Simulation summary

Ba2AgMg4Al3 [P-4m2]; PET-OMat-S (machine-learned potential); volume: 27.8 Å³ per atom
VMo7 [P4/mmm]; PET-OMat-S (machine-learned potential); volume: 15.5 Å³ per atom
Rb3TaSeTe3 [Cm], Cm site ordering, fraction of unlike pairs = 53%; PBEsol; volume: 40.0 Å³ per atom
copper(I) telluride (Cu2Te) [P21/c]; LDA; volume: 16.6 Å³ per atom